DFT results

Task: estimate the r2SCAN50 result for cadmium hafnate (#148) (+0.8% biaxial strain in the (10-10) plane).
Answer: calculated minimum direct energy gap 8.019 eV